Computed values

Task: estimate the harmonic transition-state theory on RPBE//rev-vdW-DF2 result for the splitting of surface-bound AlH3(N(CH3)3) into surface-bound AlH3 and N(CH3)3 fragments on the Al-terminated (110) face of Al3Ti.
Answer: log10 of the rate constant of the forward reaction in s⁻¹ at 200 °C 8.6, log10 of the rate constant of the forward reaction in s⁻¹ at 300 °C 9.4, log10 of the rate constant of the forward reaction in s⁻¹ at 400 °C 10.0, log10 of the reverse reaction rate per site in s⁻¹ at unit coverages and 300 °C 7.9 and log₁₀ of the surface reaction probability per collision from the gas phase at 300 °C -3.2

Task: estimate the DFT-LDA result for tetragonal (P42/nmc) Hf0.5Zr0.5O2 with Al on 12.5% of the cation sites and F on 6.25% of the anion sites (stress-free, one quasi-random Hf14Zr14Al4O60F4 cell) (remark: not checked against measurements; the tetragonal cell is distorted, and is tetragonal only on average).
Answer: ε_∞ (mean) 4.99

Q: What does PBE0-D3(BJ)/SMD//B3LYP-D4 give for the aqueous cleavage of the Si-O bond of Si(OH)2-O in the ring Si(OH)2O(Si(OH)2O)2 (a cluster model of strained SiO2) by F⁻ (associative attack at 1 molar etchant, with 3 more water molecules included explicitly) (remark: this method missed its lab check)?
A: The complexation free energy at 25 °C (reactant complex minus separated reactants) is -20.3 kJ mol⁻¹, the Gibbs free energy of the first transition state (Si-F bond formation) relative to the separated reactants at 25 °C is 30.7 kJ mol⁻¹, the relative Gibbs energy of the intermediate adduct (25 °C, separated reactants taken as zero) is 5.1 kJ mol⁻¹, the ΔG‡(TS2) with respect to the separated reactants for Si–O bond scission at 25 °C is 39.4 kJ mol⁻¹ and the ΔG_PC relative to isolated reactants (T = 25 °C) is 4.8 kJ mol⁻¹.

Task: estimate the CCSD(T) with measured sublimation enthalpies and rev-vdW-DF2's formation energy of the solid result for the reaction Ir(EtCp)(cod)(g) + AlH(CH3)2(g) → IrAl(s) + 17/7 cyclo[C(CCH2)CHCHCHCH](g) + 47/7 H2(g) (cod: 1,5-cyclooctadiene).
Answer: enthalpy of reaction at 298 K 5.76 eV

Task: estimate the B2GP-PLYP-D3(BJ)//ωB97X-D3(BJ) result for the ionizing collision of an electron with a free WI2 molecule producing WI + I⁺ + 2e (remark: not checked against measurements; includes a large, rough spin-orbit shift).
Answer: reaction threshold energy from thermochemistry at 0 K 13.61 eV

Task: estimate the rev-vdW-DF2 result for the band of the in-plane vibration of H bonded to three Mo (mixed with the up-and-down vibration of H bonded to three Mo; the lower in wavenumber of 2 such; one mode per cell) at the reacting site before the step Cl* + H* → HCl (earlier: HCl dissociates at a bond to H) on clean Mo(110) (1.1 nm² per periodic cell) (remark: such values missed their lab check in r2SCAN+rVV10).
Answer: harmonic wavenumber 790 cm^-1

Q: What does scalar-relativistic PBE0 give for a two-atom system of uncharged Tl and Bi in free space (pair energy minus the sum of the isolated-atom energies, lowest state found) (remark: not checked against measurements)?
A: The interaction energy ΔE_int at 0.45 Å is 8596.3 eV, the interaction energy ΔE_int at 0.5 Å is 6038.4 eV, the interaction energy ΔE_int at 0.6 Å is 3246.9 eV, the interaction energy ΔE_int at 0.7 Å is 1875.8 eV, the interaction energy ΔE_int at 0.8 Å is 1125.1 eV and the interaction energy ΔE_int at 0.9 Å is 697.6 eV.

Q: What does HISS give for H interstitial in amorphous In-Ga-Zn-O (In:Ga:Zn = 1:3:2) (168-atom model no. 7, E_F = E_CBM, chemical potential from ½H2) (remark: a learned potential made the glass; the activation energy is too high, to judge by measurements)?
A: The ΔE_f(min) + ΔE_m(long-range) for charge state +1 is 1.17 eV.

Q: What does B2GP-PLYP-D3(BJ)//ωB97X-D3(BJ) give for the gas-phase dissociative ionization e⁻ + GaHEt2 → GaEt2 + H⁺ + 2 e⁻ (remark: not checked against measurements)?
A: The reaction threshold energy from thermochemistry at 0 K is 16.90 eV.

Q: What does rev-vdW-DF2//r²SCAN+rVV10 give for the reaction Mo(PhEt)2 → C16H19Mo* + H* (by C-H scission, on the surface's metal atoms; Mo(PhEt)2 = bis(ethylbenzene)molybdenum) at a full inhibitor layer of butylphosphonic acid (bound by BuPO3H2 → PC4H10O3* + ½ H2; 5.6 per nm²), less one molecule per cell, on bare TiN(100) (1.78 nm² cell) (remark: not checked against measurements; from a constrained structure, not a true saddle)?
A: The energy of the transition state with respect to the separated reactants is 3.18 eV and the change in transition-state energy on inhibition, inhibited minus uninhibited, most favourable site on each surface is 2.99 eV.

Task: estimate the RPBE//rev-vdW-DF2 result for the reaction H2* → 2 H* on Al-terminated θ-CuAl2(001) precovered with 2.7 (Cp) per nm² (1.83 nm² cell) (remark: the clean surface's cell may differ in width).
Answer: ΔE_TS relative to the clean surface (gas-phase reference for both) 0.68 eV

Task: estimate the ωB97M-V without VV10//ωB97X-D3(BJ) result for gaseous SnH2(PH3) (name: dihydrido(phosphine)tin) (remark: not checked against measurements).
Answer: static electronic polarizability (α_xx + α_yy + α_zz)/3 12.4 Å3

Task: estimate the r2SCAN meta-GGA result for hexagonal GaN (space group P6_3mc) (wurtzite phase, sheared on the (0001) plane in the [1-100] direction at a fixed pressure of −2 GPa, remaining stresses relaxed, stress and strain measured from the hydrostatically loaded crystal) (remark: not checked against measurements).
Answer: ideal shear strength τ_max (first peak of true stress vs. strain) 21.5 GPa and engineering shear strain γ at the ideal shear strength 33.4 %

Q: What does r²SCAN on r²SCAN+rVV10 geometries give for a C atom (bonded to 3 H and O) of intact adsorbed MeOH on O-covered Ir(111) (0.25 ML, fcc sites, 2×2) (θ = 0.98 nm⁻²)?
A: The C Bader charge (ground state) is 0.42 e, the Bader charge of C with the core hole (hole charge included) is -0.64 e and the Bader electrons gained by the adsorbate upon core-hole creation (overestimates the charge transfer) is 0.33.

Q: What does PBE0-D3(BJ)//ωB97X-D3(BJ) give for the reactant complex of the gas-phase ligand exchange Pt(MeCp)(CH3)3 + AlH(CH3)2 → PtH(MeCp)(CH3)2 + Al(CH3)3 (total electron spin 0) (remark: not checked against measurements)?
A: The ΔH(298 K) relative to separated reactants is -76.3 kJ mol⁻¹.

Task: estimate the r²SCAN+rVV10 result for the reaction O-H* + ZnEt2 → O-ZnEt* + C2H6 (first ligand exchange) on OH-covered a-InGaZnO4 with 6.9 OH nm⁻² (in-plane supercell area 1.16 nm²) (remark: this method missed its lab check on barriers; one patch of a glass that a learned potential made).
Answer: ΔE‡ (from the adsorbed state) 0.55 eV, E_TS − E(separated reactants) -0.76 eV, barrier for the back reaction of the adsorbed products 1.12 eV and overall barrier height, largest energy difference between any state and a later, higher one, counting desorption 0.55 eV

Q: What does r²SCAN + T-matrix and Boltzmann transport give for a cobalt-on-silicon substitution in 4H-SiC (space group P6_3mc) (4H, hexagonal silicon site, +1 charge state, defect density 1e20 cm⁻³, electron-phonon scattering neglected, isotropic average) (remark: this method missed its lab check on dopants that give free carriers)?
A: The lattice thermal conductivity at 300 K with defect scattering from the mass difference only is 270 W/mK.

Q: What does optB88-vdW//rev-vdW-DF2 give for C2H6(ads) on PtSi(011) (b < a < c setting) with outermost Si layer (remark: the same calculation in rev-vdW-DF2 missed its lab check on binding energies)?
A: The harmonic Gibbs free energy of adsorption at 10 Pa and 200 °C is 0.64 eV, the harmonic Gibbs free energy of adsorption at 10 Pa and 300 °C is 0.82 eV and the harmonic Gibbs free energy of adsorption at 10 Pa and 400 °C is 1.00 eV.

Task: estimate the rev-vdW-DF2 result for adsorbed Al(C2H5)3Br on Al/Sc-terminated Al3Sc(111).
Answer: q_Bader(ads) -0.86 e, Δφ on adsorption at 1.16 nm² per adsorbate 0.04 eV and top harmonic vibrational frequency of the adsorbed species 2981 cm^-1

Task: estimate the HSE06 ΔSCF on r²SCAN+rVV10 geometries result for an O atom (in a molecule with no bond to the surface; bonded to C; accepting 2 H bonds from O) of intact adsorbed acetic acid on am-SiO2 with a surface OH concentration of 4.1 per nm² (θ = 0.69 nm⁻²) (remark: not checked against measurements; one small patch, and a learned potential made the glass; the surface is metastable, as it has a lower form).
Answer: chemical shift ΔE_b of the oxygen 1s binding energy relative to oxygen bonded to carbon in AcOH vapour 0.14 eV

Q: What does r²SCAN ΔSCF on r²SCAN+rVV10 geometries give for a Cl atom (bonded to Si of the surface) of reacted SiHCl3 (split into Cl2H2OSi (with OH from the slab, with no bond to the surface) and Cl (on Si)) on Si(100)-(2×1), with one OH and one H on each dimer, and every OH on the same side of the row (coverage 0.85 per nm²) (remark: its lab check passed, but had no case like this; other products may be lower)?
A: The Cl 2p3/2 core-electron binding energy (CEBE) from the adsorbate-free substrate's vacuum level on a scale anchored to one measured line is 203.58 eV.

Q: What does TASK on r²SCAN geometries give for β-Ga2O3 (C2/m) with Mo on 1.67% of the Ga sites (6.3×10²⁰ cm⁻³) (periodic array of neutral dopants, site beside 6 O, at the undoped r2SCAN lattice, no spin-orbit coupling) (remark: not checked against measurements)?
A: The conduction band velocity renormalization v/v_undoped at the nominal Fermi level for one electron per dopant (corrected for Brillouin-zone folding) is 0.99, the fraction of spectral weight remaining in the unfolded conduction band at the one-electron-per-dopant filling level is 98 %, the site-projected CB weight on Mo (at the filling level for 1 electron/dopant) is 0.3 % and the pre-doping CB weight on the replaced atom at E_F for 1 e⁻ per dopant is 0.9 %.

Task: estimate the harmonic transition-state theory on optB88-vdW//rev-vdW-DF2 result for the reaction SiCl2SiCl3* → SiCl3* + SiCl2* on Si-terminated C49-TiSi2(021) (axes a < c < b) (remark: the same calculation in rev-vdW-DF2 missed its lab check on barriers).
Answer: log10 of the rate constant of the forward reaction in s⁻¹ at 200 °C 5.9, log10 of the rate constant of the forward reaction in s⁻¹ at 300 °C 7.1, log10 of the rate constant of the forward reaction in s⁻¹ at 400 °C 8.0 and log10 of the reverse reaction rate per site in s⁻¹ at unit coverages and 300 °C 2.4

Task: estimate the HSE06 on r²SCAN geometries result for vacancy-mediated migration of silver in cubic TiC (space group Fm-3m) (substitutional on the C site, paired with V_C) (remark: not checked against measurements; a hybrid on so coarse a k-mesh is unreliable in a metal; activation energies built on it missed their lab check).
Answer: migration energy for three-dimensional diffusion 3.16 eV

Q: What does ωB97X-D3(BJ) give for gaseous TiCl4⁺ (doublet, cation of: titanium tetrachloride)?
A: The distance from the Ti centre to the nearest ligand Cl atom is 2.100 Å, the longest center-to-ligand Ti–Cl distance is 2.239 Å, the smallest angle between two Ti–Cl bonds at the same Ti atom is 73 deg and the maximum Cl–Ti–Cl valence angle is 116 deg.

Q: What does transition-state theory with Eckart tunneling on r²SCAN-D4//ωB97X-D3(BJ) give for the gas-phase conversion of Ga(CH3)3 to Ga(CH3)2I via protonolysis by HI with release of CH4 (remark: the same calculation in ωB97M-V missed its lab check on rates)?
A: The log10 rate constant (cm3 molecule-1 s-1, 100 °C, high-P limit) is -13.2, the log10 rate constant (cm3 molecule-1 s-1, 200 °C, high-P limit) is -13.1, the log10 rate constant (cm3 molecule-1 s-1, 300 °C, high-P limit) is -13.1 and the log10 rate constant (cm3 molecule-1 s-1, 400 °C, high-P limit) is -13.0.

Task: estimate the r²SCAN+rVV10 result for HfCl4 adsorbed on a full inhibitor layer of (dimethylamino)trimethylsilane (bound by SiMe3(NMe2) → SiC4H12N* + CH3*; 0.9 per nm²) on pristine amorphous Al2O3 (in-plane cell area 1.11 nm²) (remark: one patch of a glass that a learned potential made).
Answer: closest approach of the molecule's Cl to any surface Al atom 2.26 Å, closest approach of the molecule's Hf to any surface O atom 2.06 Å, h(Hf) of the precursor above the uppermost heavy atom of the unperturbed layer -2.3 Å and q_Bader of the adsorbed molecule -0.32 e

Q: What does ωB97X-D3(BJ) give for the transition state for the gas-phase protolysis reaction WOCl4 + HCOOH → WO(HCOO)Cl3 + HCl (singlet PES)?
A: The W···Cl separation in the bond undergoing cleavage is 4.10 Å, the W-Cl Mayer bond order (breaking bond) is 0.06, the H···O separation in the bond undergoing cleavage is 1.98 Å, the H-O Mayer bond order (breaking bond) is 0.00, the bond-forming W···O distance is 1.98 Å and the Mayer bond order of the developing tungsten–oxygen bond is 0.92.

Task: estimate the r2SCAN meta-GGA result for cubic Ag (space group Fm-3m) (shear plane (001), shear direction [100], remaining stresses zero).
Answer: Cauchy shear stress τ under 12.2% shear deformation 2.98 GPa and Cauchy shear stress τ under 14% shear deformation 2.51 GPa

Q: What does r²SCAN with semicore states give for an O atom (bonded to 2 In, 1 Ga and 1 Zn at 1.88 to 2.21 Å) in amorphous 4:2:3 indium-gallium-zinc oxide (defect-free, melt-quenched sample 4) (remark: such values missed their lab check; a learned potential made the glass)?
A: The ¹⁷O NMR quadrupolar coupling parameter C_Q is -1.63 MHz.

Task: estimate the r²SCAN+rVV10 result for a C atom (bonded to 3 H and C) of intact adsorbed BuSH on am-HfO2 with a surface OH concentration of 6.7 per nm² (θ = 0.84 nm⁻²) (remark: one small patch, and a learned potential made the glass).
Answer: C–H bond length 1.09 Å, d(C–C) 1.52 Å and vertical distance above the highest heavy atom of the adsorbate-free surface 1.0 Å

Task: estimate the PBEsol on HSE06 geometries result for hydrogen at an interstitial site neighboring a magnesium-on-silicon substitution in beta-Si3N4 (space group P6_3/m) (charge 0, spin 1/2, about Cs symmetry, nucleus: Si with 4 N at 1.73 to 1.74 Å, 3.33 Å from the atom with the most spin, mean of 2 alike) (remark: the isotropic part lacks core polarization).
Answer: A_iso(²⁹Si) 3.86 MHz and b(²⁹Si) (A∥ = a + 2b) -0.47 MHz